First-principles data

We ran r2SCAN meta-GGA on cubic Laves phase Pt$_2$Na and found that its lattice parameter a is 7.508 Å, its crystallographic density D$_x$ is 12.97 g/cm^3 and its mean NN distance is 2.807 Å. In experiments on it, a = 7.48 Å (C15 Cu2Mg type). When chalcopyrite MgGeAs$_2$ (under an applied pressure of 1.5 GPa) is calculated with HSE06 hybrid DFT, the lattice parameter a is 5.927 Å, the cell length c is 10.99 Å, the crystallographic density D$_x$ is 4.245 g/cm^3 and the mean NN distance is 2.465 Å. We ran r2SCAN meta-GGA on AlIn$_2$Sc$_4$N$_7$ (space group R3m) and found that its lattice parameter a is 3.180 Å, its cell length c is 54.17 Å, its crystallographic density D$_x$ is 5.611 g/cm^3 and its mean NN distance is 2.223 Å. We ran r2SCAN meta-GGA on PbCuRh$_2$ (space group Fm$\bar{3}$m) and found that its lattice parameter a is 6.260 Å, its crystallographic density D$_x$ is 12.90 g/cm^3 and its mean NN distance is 2.711 Å. We ran r2SCAN+D3(BJ) on GeBiTe$_3$ (space group R$\bar{3}$) (uniaxial strain ∥ [1$\bar{1}$00]: +3%) and found that its lattice parameter a is 7.511 Å, its cell length c is 21.48 Å, its crystallographic density D$_x$ is 6.440 g/cm^3, its mean NN distance is 2.673 Å, its minimum distance from Te to its nearest neighbors is 2.593 Å and its first-shell Te bond distance (max.) is 2.599 Å. We ran GGA-PBEsol on BaSF$_6$ (space group C2) (remark: doubtful) and found that its lattice parameter a is 6.802 Å, its lattice parameter b is 6.557 Å and its cell length c is 6.227 Å. We ran r2SCAN meta-GGA on PbBa$_4$O$_5$ (space group I4) ((001)-plane biaxial strain: +2%) and found that its lattice parameter a is 8.764 Å, its cell length c is 5.513 Å, its crystallographic density D$_x$ is 6.561 g/cm^3, its mean NN distance is 2.620 Å, its minimum distance from Pb to its nearest neighbors is 2.151 Å and its first-shell Pb bond distance (max.) is 2.151 Å. We ran r2SCAN meta-GGA on ZnHgSTe (space group I2$_1$2$_1$2$_1$) and found that its lattice parameter a is 5.927 Å, its lattice parameter b is 5.988 Å, its cell length c is 12.13 Å, its crystallographic density D$_x$ is 6.568 g/cm^3, its mean NN distance is 2.495 Å and its minimum distance from S to its nearest neighbors is 2.347 Å. We ran GGA-PBEsol on D019 GaFe$_3$ and found that its lattice parameter a is 5.093 Å, its cell length c is 4.112 Å, its crystallographic density D$_x$ is 8.531 g/cm^3, its mean NN distance is 2.469 Å, its minimum distance from Fe to its nearest neighbors is 2.443 Å and its first-shell Fe bond distance (max.) is 2.649 Å. We ran r2SCAN meta-GGA on Cu$_3$Rh$_2$ (space group I4/mmm) (under an applied pressure of 16 GPa) and found that its lattice parameter a is 2.618 Å, its cell length c is 17.11 Å, its crystallographic density D$_x$ is 11.23 g/cm^3, its mean NN distance is 2.496 Å, its minimum distance from Cu to its nearest neighbors is 2.420 Å and its first-shell Cu bond distance (max.) is 2.618 Å. When AlMoSb (space group I4mm) is calculated with r2SCAN meta-GGA, the lattice parameter a is 3.453 Å, the cell length c is 8.577 Å, the crystallographic density D$_x$ is 7.947 g/cm^3 and the mean NN distance is 2.770 Å. We ran HSE06 hybrid DFT on SiO$_2$ (space group Ima2) and found that its lattice parameter a is 9.798 Å, its lattice parameter b is 8.627 Å, its cell length c is 5.150 Å, its crystallographic density D$_x$ is 1.834 g/cm^3 and its mean NN distance is 1.606 Å. In the lab, SiO2 (amorphous, fused quartz) shows a density of 2200 kg/m³ (298 K). When W$_3$HfSe$_7$Te (space group P3m1) is calculated with r2SCAN+D3(BJ), the lattice parameter a is 3.415 Å, the cell length c is 26.27 Å, the crystallographic density D$_x$ is 8.829 g/cm^3 and the mean NN distance is 2.581 Å. We ran r2SCAN meta-GGA on Zn3SeTe2 (space group Pmm2) and found that its lattice parameter a is 4.226 Å, its lattice parameter b is 12.68 Å, its cell length c is 5.945 Å, its crystallographic density D$_x$ is 5.529 g/cm^3 and its mean NN distance is 2.543 Å. When PtVGe (space group P2$_1$/m) ((100)-plane biaxial strain: +4.5%) is calculated with r2SCAN meta-GGA, the lattice parameter a is 3.805 Å, the lattice parameter b is 3.575 Å, the cell length c is 6.736 Å, the crystallographic density D$_x$ is 11.76 g/cm^3, the mean NN distance is 2.582 Å and the minimum distance from V to its nearest neighbors is 2.602 Å. When ferroelectric NbLiO$_3$ (uniaxial strain ∥ [0001]: -1.2%) is calculated with r2SCAN meta-GGA, the lattice parameter a is 5.154 Å, the cell length c is 13.72 Å, the crystallographic density D$_x$ is 4.668 g/cm^3, the mean NN distance is 1.914 Å, the minimum distance from O to its nearest neighbors is 1.880 Å and the first-shell O bond distance (max.) is 2.237 Å. As measured, unstrained NbLiO3 (R3c) has a = 5.148, c = 13.863 Å (single crystal, congruent composition). As measured, unstrained NbLiO3 (trigonal 3m, R3c) has a density of 4.64 g/cm³ (single crystal). When Ti2NbSi2 (space group P4/mbm) is calculated with r2SCAN meta-GGA, the lattice parameter a is 6.702 Å, the cell length c is 3.416 Å, the crystallographic density D$_x$ is 5.299 g/cm^3, the mean NN distance is 2.506 Å and the mean interatomic distance between niobium and its 4 nearest neighbouring atoms is 2.646 Å. When MgZnSe2 (space group I-42d) is calculated with r2SCAN meta-GGA, the lattice parameter a is 5.821 Å, the cell length c is 11.56 Å, the crystallographic density D$_x$ is 4.198 g/cm^3, the mean NN distance is 2.490 Å and the mean interatomic distance between selenium and its 4 nearest neighbouring atoms is 2.516 Å. We ran GGA-PBEsol on Ir$_3$BaB$_2$ (space group P6/mmm) and found that its lattice parameter a is 5.751 Å, its cell length c is 2.929 Å, its crystallographic density D$_x$ is 14.56 g/cm^3 and its mean NN distance is 2.333 Å. When GaYSr (space group P4/nmm) is calculated with GGA-PBEsol, the lattice parameter a is 4.977 Å, the cell length c is 7.493 Å, the crystallographic density D$_x$ is 4.406 g/cm^3 and the mean NN distance is 3.015 Å. We ran r2SCAN meta-GGA on BiLiTe$_2$ (space group R$\bar{3}$m) and found that its lattice parameter a is 4.395 Å, its cell length c is 21.37 Å, its crystallographic density D$_x$ is 6.566 g/cm^3 and its mean NN distance is 3.077 Å. When SnHf$_2$SSe$_5$ (space group Cm) (uniaxial strain ∥ [010]: +1%) is calculated with r2SCAN+D3(BJ), the lattice parameter a is 6.522 Å, the lattice parameter b is 11.37 Å, the cell length c is 6.218 Å, the crystallographic density D$_x$ is 6.502 g/cm^3, the mean NN distance is 2.625 Å and the minimum distance from Hf to its nearest neighbors is 2.524 Å. We ran HSE06 hybrid DFT on VAlO$_4$ (space group F$\bar{4}$3m) (under an applied pressure of 4.5 GPa) and found that its lattice parameter a is 7.828 Å, its crystallographic density D$_x$ is 1.965 g/cm^3, its mean NN distance is 1.680 Å, its minimum distance from O to its nearest neighbors is 1.673 Å, its first-shell O bond distance (max.) is 1.717 Å and its volume strain ε$_V$ is -3.789 %. We ran HSE06 hybrid DFT on MnBaSO (space group P2$_1$/m) ((010)-plane biaxial strain: -1%) and found that its lattice parameter a is 4.048 Å, its lattice parameter b is 6.180 Å, its cell length c is 6.723 Å, its crystallographic density D$_x$ is 4.975 g/cm^3, its mean NN distance is 2.321 Å and its minimum distance from Mn to its nearest neighbors is 1.988 Å.